[RPBE//rev-vdW-DF2] reaction SiH3CH3* → CH3* + SiH3* on Si-terminated TaSi2(10-12) precovered with 7.9 CH3 per nm², slab area 1.53 × 10⁻¹⁴ cm² per cell (remark: the layer has a lower arrangement that the search missed; the barrier may be too high, as the path starts above the reactants' lowest state; the surface itself rearranges; counts from the reactant's rearranged layer; the top may be too high, as its layer is in a higher form than the reactant's; further bonds break past the saddle): E_a,app (from the gas-phase reactant) = 3.26 eV
[RPBE//rev-vdW-DF2] the reaction Ni(CH2CHCH2)(Cp)* → Ni(cyclo[CCHCHCHCH])(CH2CHCH2)* + H* on Ni/Si-terminated NiSi(111) precovered with 4.3 I per nm², 1.16 nm² cell (remark: the barrier may be too high, as the path starts above the reactants' lowest state; the layer rearranges into a higher form than its reference, and a lower one may exist; any barrier to entering the layer is left out): E_a,app (from the gas-phase reactant) = 1.84 eV
[r²SCAN+rVV10//rev-vdW-DF2] reaction Pt(CH2CHCH2)2* → Pt(CH2CHCH2)(CH2CHCH)* + H* on Si-terminated PtSi(011) (axes b < a < c) precovered with 3.8 CH3 per nm², slab area 1.58 × 10⁻¹⁴ cm² per cell (remark: the same calculation in rev-vdW-DF2 missed its lab check on clean surfaces' barriers; the barrier may be too high, as the path starts above the reactants' lowest state; the layer rearranges into a higher form than its reference, and a lower one may exist; the barrier may be too low, as DFT didn't follow the whole path): E_a,app (from the gas-phase reactant) = -1.26 eV, transition-state destabilisation relative to the clean surface, both energies referenced to the gas (positive = less stable) = 2.19 eV
[rev-vdW-DF2] the reaction Ru(dmbd)(CO)3* → Ru(CH3C(CH)C(CH2)CH3)(CO)3* + H* on Ru(0001) precovered with 7.5 NH per nm², 1.59 nm² cell, dmbd: 2,3-dimethylbutadiene (remark: this method missed its lab check on clean surfaces' barriers; the layer has a lower arrangement that the search missed): E_a,app (from the gas-phase reactant) = -1.88 eV
[r²SCAN+rVV10//rev-vdW-DF2] the reaction N2H4* → 2 NH2* on Mo(321) precovered with 1.8 acac per nm², 1.67 nm² cell, acac: acetylacetonate (remark: the same calculation in rev-vdW-DF2 missed its lab check on clean surfaces' barriers; the layer has a lower arrangement that the search missed; any barrier to entering the layer is left out): E_a,app (from the gas-phase reactant) = -1.74 eV
[r²SCAN+rVV10//rev-vdW-DF2] reaction Ir(MeCp)(chd)* → Ir(cyclo[CH2CHCHCHCHCH])(MeCp)* + H* on Ir(211) precovered with 7.7 CO per nm², 1.82 nm² cell, chd: 1,3-cyclohexadiene (remark: the same calculation in rev-vdW-DF2 missed its lab check on clean surfaces' barriers; any barrier to entering the layer is left out; the top lies below the separated reactants or products): E_a,app (from the gas-phase reactant) = -2.53 eV
[rev-vdW-DF2] dissociation step CO(a) → C(a) + O(a) on Rh(211) with a pre-existing adlayer of 5.6 C atoms per nm², slab area 1.07 × 10⁻¹⁴ cm² per cell (remark: this method missed its lab check on clean surfaces' barriers; the layer has a lower arrangement that the search missed; the layer rearranges into a lower form than its reference): E_a,app (from the gas-phase reactant) = 0.51 eV, transition-state destabilisation relative to the clean surface, both energies referenced to the gas (positive = less stable) = 0.98 eV
[rev-vdW-DF2] SiH3CH3* → CH3* + SiH3* on silicon-terminated C54-TiSi2(111) with 8.8 preadsorbed Br/nm², slab area 1.36 × 10⁻¹⁴ cm² per cell (remark: this method missed its lab check on clean surfaces' barriers; the layer has a lower arrangement that the search missed; the surface itself rearranges; the search may have missed a lower arrangement of the layer; may include a further rebuilding of the surface; the layer is metastable; only an estimate, as no saddle converged): E_a,app (from the gas-phase reactant) = 1.87 eV
[RPBE//rev-vdW-DF2] SiH2Cl2(ads) → SiH2Cl(ads) + Cl(ads) on NbSi2(10-12) (Si termination, Si precoverage 13.7 nm⁻²), slab area 1.53 × 10⁻¹⁴ cm² per cell (remark: the layer has a lower arrangement that the search missed): E_a,app (from the gas-phase reactant) = 1.05 eV
[rev-vdW-DF2] the reaction RuCl4* → RuCl3* + Cl* on Ru/Si-terminated CsCl-type RuSi(110) precovered with 16.5 Ru per nm², 0.97 nm² cell (remark: this method missed its lab check on clean surfaces' barriers; the program warned about an electronic state): E_a,app (from the gas-phase reactant) = -7.04 eV, transition-state destabilisation relative to the clean surface, both energies referenced to the gas (positive = less stable) = -3.06 eV
[RPBE//rev-vdW-DF2] Co(CH2CHCH2)(CO)3* ⟶ Co(CH2CHCH2)(CO)2* + CO* on Co/Si-terminated CoSi(100) with an Cl areal density of 6.4 atoms per nm², slab area 1.56 × 10⁻¹⁴ cm² per cell (remark: the barrier may be too high, as the path starts above the reactants' lowest state; the saddle has no imaginary mode on a rigid slab; the surface itself rearranges; the layer rearranges into a higher form than its reference, and a lower one may exist): E_a,app (from the gas-phase reactant) = 3.26 eV
[r²SCAN+rVV10//rev-vdW-DF2] reaction AlH3(N(CH3)3)* → AlH3* + N(CH3)3* on Al-terminated Al3Ti(110) precovered with 17.9 Ti per nm², slab area 1.4 × 10⁻¹⁴ cm² per cell (remark: the same calculation in rev-vdW-DF2 missed its lab check on clean surfaces' barriers; the surface itself rearranges; the program warned about an electronic state; further bonds break past the saddle): E_a,app (from the gas-phase reactant) = -3.62 eV, transition-state destabilisation relative to the clean surface, both energies referenced to the gas (positive = less stable) = -2.65 eV
[r²SCAN+rVV10//rev-vdW-DF2] the reaction Cu(dmap)2* → Cu(dmap)* + dmap* on Al-terminated θ-CuAl2(001) precovered with 10.9 O per nm², 1.83 nm² cell, dmap: 1-dimethylamino-2-propoxide (remark: the same calculation in rev-vdW-DF2 missed its lab check on clean surfaces' barriers; the layer has a lower arrangement that the search missed; the surface itself rearranges; the layer rearranges into a higher form than its reference, and a lower one may exist): E_a,app (from the gas-phase reactant) = -3.34 eV
[RPBE//rev-vdW-DF2] WSi2(112) surface reaction WO2Cl2* → WO2Cl* + Cl* (tetragonal structure, Si-terminated slab, 8.0 at./nm² of preadsorbed Cl), slab area 1.24 × 10⁻¹⁴ cm² per cell (remark: the layer has a lower arrangement that the search missed; the saddle has no imaginary mode on a rigid slab; the surface itself rearranges; the layer rearranges into a higher form than its reference, and a lower one may exist; may include a further rebuilding of the surface): E_a,app (from the gas-phase reactant) = 2.35 eV, transition-state destabilisation relative to the clean surface, both energies referenced to the gas (positive = less stable) = 3.33 eV
[rev-vdW-DF2] formation of Al(CH3CH(CH2)CH3)2* and (Cp)* from Al(CH3CH(CH2)CH3)2(Cp)* on RuAl(110) terminated by both Al and Ru atoms (remark: this method missed its lab check): E_a,app (from the gas-phase reactant) = -3.12 eV
[RPBE//rev-vdW-DF2] reaction Al(CH3CH(CH2)CH3)3* → Al(CH3CH(CH2)CH3)2* + CH3CH(CH2)CH3* on Al/Ni-terminated NiAl(110) precovered with 1.8 CH2CHCH2 per nm², slab area 1.64 × 10⁻¹⁴ cm² per cell (remark: the barrier may be too high, as the path starts above the reactants' lowest state; the saddle has no imaginary mode on a rigid slab; the layer rearranges into a higher form than its reference, and a lower one may exist; any barrier to entering the layer is left out): E_a,app (from the gas-phase reactant) = 1.39 eV